First-principles data

Crystal & System & Functional & Remark & Result \\
\hline
ALD surface step H$_{2}$* + F* → HF* + H* on Mo(110) with 10.7 nm⁻² of preadsorbed F & 1.12 nm² cell & harmonic transition-state theory on RPBE//rev-vdW-DF2 & an adsorbed state may be short-lived; the layer has a lower arrangement that the search missed & log10 k$_{b}$ (s⁻¹ per site, unit coverages) at 300 °C 6.9 \\
MoSi$_{2}$(112) surface reaction MoF$_{6}$* → MoF$_{5}$* + F* (tetragonal structure, Si-terminated slab, 9.7 at./nm² of preadsorbed F) & 1.24 nm² cell & harmonic transition-state theory on r2SCAN+rVV10//rev-vdW-DF2 & the same calculation in rev-vdW-DF2 missed its lab check on clean surfaces' barriers; the surface itself rearranges; the layer rearranges into a higher form than its reference, and a lower one may exist; an adsorbed state may be short-lived; it may split as it lands; the barrier may be too high, as the path starts above the reactants' lowest state; may include a further rebuilding of the surface & log10 k$_{b}$ (s⁻¹ per site, unit coverages) at 300 °C 10.4 \\
reaction Al(iPr-amd)I* → AlI* + iPr-amd* on Al/Co-terminated CoAl(110) & iPr-amd: N,N'-diisopropylacetamidinate & harmonic transition-state theory on RPBE//rev-vdW-DF2 & the program warned about an electronic state; the barrier may be far too high, as the path may not begin at the reactant's lowest pose & log10 k$_{b}$ (s⁻¹ per site, unit coverages) at 300 °C 9.5 \\
the reaction BC* → B* + C* on Si-terminated CoSi2(111) & - & harmonic transition-state theory on optB88-vdW//rev-vdW-DF2 & the same calculation in rev-vdW-DF2 missed its lab check on barriers; the surface itself rearranges & log10 k$_{b}$ (s⁻¹ per site, unit coverages) at 300 °C 8.6 \\
formation of AlBr* and N(CH$_{3}$)$_{2}$* from Al(N(CH$_{3}$)$_{2}$)Br* on the Al$_{3}$Ta(110) surface terminated by aluminum & - & harmonic transition-state theory on rev-vdW-DF2 & this method missed its lab check on barriers; the surface itself rearranges & log10 k$_{b}$ (s⁻¹ per site, unit coverages) at 300 °C 8.9 \\
splitting of surface-bound C$_{2}$H$_{2}$ into surface-bound CHC and H on the Al/Ni-terminated (110) face of NiAl already carrying 12.8 adsorbed aluminum atoms per square nanometer & 0.94 nm² cell & harmonic transition-state theory on r2SCAN+rVV10//rev-vdW-DF2 & the same calculation in rev-vdW-DF2 missed its lab check on clean surfaces' barriers; an adsorbed state may be short-lived; the barrier may be too high, as the path starts above the reactants' lowest state & log10 k$_{b}$ (s⁻¹ per site, unit coverages) at 300 °C 7.6 \\
ligand-dissociation step Ru(cyclo[C(CHCH$_{3}$)CHCHCHCHCH])(CH$_{2}$CHCHCH$_{2}$)* ⟶ Ru(CH$_{2}$CHCHCH$_{2}$)* + cyclo[C(CHCH$_{3}$)CHCHCHCHCH]* at the Ru(10-11) surface & - & harmonic transition-state theory on rev-vdW-DF2 & this method missed its lab check on barriers; no saddle, and the path may rise further & log10 k$_{b}$ (s⁻¹ per site, unit coverages) at 300 °C 8.3 \\
chain-breaking step C6* → CCCC* + C2* on the Ni/Si-terminated NiSi(111) slab & chain-C6: a chain of bare carbon atoms & harmonic transition-state theory on RPBE//rev-vdW-DF2 & the saddle has no imaginary mode on a rigid slab; the barrier may be too low, as DFT didn't follow the whole path & log10 k$_{b}$ (s⁻¹ per site, unit coverages) at 300 °C 0.4 \\
reaction H2* + Cl* → HCl* + H* on Ir(111) precovered with 5.8 I per nm² & 1.03 nm² cell & harmonic transition-state theory on RPBE//rev-vdW-DF2 & - & log10 k$_{b}$ (s⁻¹ per site, unit coverages) at 300 °C 4.4 \\
RhF$_{6}$* + Al* → RhF$_{5}$* + AlF* step on the (111) surface of Rh & - & harmonic transition-state theory on rev-vdW-DF2 & this method missed its lab check on barriers; the barrier may be too low, as DFT didn't follow the whole path & log10 k$_{b}$ (s⁻¹ per site, unit coverages) at 300 °C -17.9 \\
HCN_ads → CN_ads + H_ads on silicon-terminated TiSi$_{2}$(111) with the C54 structure & - & harmonic transition-state theory on RPBE//rev-vdW-DF2 & the surface itself rearranges & log10 k$_{b}$ (s⁻¹ per site, unit coverages) at 300 °C 6.0 \\
SiCl$_{3}$N(CH$_{3}$)$_{2}$* ⟶ SiCl$_{2}$N(CH$_{3}$)$_{2}$* + Cl* at the Si-terminated (011) facet of IrSi (lattice constants b < a < c) & - & harmonic transition-state theory on RPBE//rev-vdW-DF2 & - & log10 k$_{b}$ (s⁻¹ per site, unit coverages) at 300 °C -7.6; log10 of the reaction probability per incident gas molecule at 300 °C -14.2 \\